{"formula": "intermetallic CaMg2Rh (101) surface", "sg": "Pnma, No. 62", "xc": "r²SCAN", "electron work function [eV]": 2.54}
{"formula": "intermetallic Li4CuGa2 (11-20) surface", "sg": "R-3m, No. 166", "xc": "r²SCAN", "electron work function [eV]": 3.86}
{"formula": "BaRh3Ge2", "sg": "P6/mmm", "case": "(10-11) surface", "xc": "r²SCAN", "electron work function [eV]": 3.75}
{"formula": "intermetallic YZn2Ga (100) surface", "sg": "Cmcm, No. 63", "xc": "r²SCAN", "electron work function [eV]": 3.79}
{"formula": "MoTc2Ge (molybdenum technetium germanide)", "sg": "P42/mmc, No. 131", "case": "(001)-oriented surface", "xc": "r²SCAN", "electron work function [eV]": 4.36}
{"formula": "cubic Laves phase CuBe2 (210) surface", "xc": "r²SCAN", "electron work function [eV]": 4.55}
{"formula": "intermetallic ScTi2Ru3 (001) surface", "sg": "P4/mmm, No. 123", "xc": "GGA-PBEsol", "electron work function [eV]": 2.75}
{"formula": "intermetallic WMo2Tc (210) surface", "sg": "Fm-3m, No. 225", "xc": "r²SCAN", "electron work function [eV]": 4.04}
{"formula": "Ni4SiB", "sg": "P21/m", "case": "(10-1) surface, no spin", "xc": "r²SCAN", "electron work function [eV]": 4.99}
{"formula": "Ca2Sc4O7 (calcium scandium oxide)", "sg": "P-1, No. 2", "case": "(-112)-oriented surface", "xc": "r²SCAN", "electron work function [eV]": 2.60}
{"formula": "intermetallic Nb6PtAl (201) surface", "sg": "Pm-3, No. 200", "xc": "r²SCAN", "electron work function [eV]": 4.10}
{"formula": "ThPt4Si (thorium platinum silicide)", "sg": "P6/mmm, No. 191", "case": "(10-12)-oriented surface", "xc": "GGA-PBEsol", "electron work function [eV]": 4.56}
{"formula": "NaCaLa6Al12Th8Si12O20", "sg": "R-3m", "case": "(0001) surface", "xc": "r²SCAN", "electron work function [eV]": 1.93}
{"formula": "intermetallic TaMo3 (112) surface", "sg": "Imma, No. 74", "xc": "r²SCAN", "electron work function [eV]": 4.35}
{"formula": "ZrNi2B2C (101) surface", "sg": "I4/mmm, No. 139", "case": "nonmagnetic calculation", "xc": "r²SCAN", "electron work function [eV]": 3.19}
{"formula": "Ru5Si3 (ruthenium silicide)", "sg": "P4/mmm, No. 123", "case": "(104)-oriented surface", "xc": "r²SCAN", "electron work function [eV]": 5.09}